ordered In₀.₄Ga₀.₄Al₀.₂Sb (1 0 0) surface in I4̄m2, film 8.9 angstroms in thickness | WC | IP: 4.50 eV
MgCdZnSe₃ (112̄0) surface in P3m1, film 4.2 angstroms in thickness | r2SCAN | IP: 6.23 eV
K₂HSBr (0 1 0) surface in P2₁/m, film 12.0 angstroms in thickness | mBEEF | IP: 5.25 eV
ordered MoSe₁.₅Te₀.₅ in C2/m, isolated sheet, N = 2 layers | optB88-vdW | IP: 4.73 eV
Hf₂PtNiSi₂ (112̄0) surface in R3m, film 4.2 angstroms in thickness | HSE12s | IP: 3.90 eV
ordered In₀.₅Al₁.₅NAs (112̄0) surface in P3m1, film 3.6 angstroms in thickness | r2SCAN | IP: 5.76 eV
ordered Ba₀.₅Ca₀.₅AuAs (112̄0) surface in P3̄m1, film 11.1 angstroms in thickness | HSEsol+SOC | IP: 3.69 eV
FeBi₂SnO₆ (0 1 0) surface in P2₁/c, film 12.0 angstroms in thickness | HSE06 | IP: 5.73 eV
NaAcPb₂S₄ (1 0 0) surface in I4/mmm, film 11.8 angstroms in thickness | HSEsol | IP: 4.81 eV
BeZn₂Te₃, (100) thin film, film thickness ~8 Å, {110}-oriented with respect to the parent cubic axes, S in place of the outermost Te | HSE06 | IP: 5.91 eV
AuAlClBr₃ in P1, isolated sheet, N = 2 layers | TASK (remark: doubtful) | IP: 7.18 eV
ordered MgSe₀.₅Te₀.₅ (112̄0) surface in R3m, film 15.3 angstroms in thickness | PBEsol | IP: 5.75 eV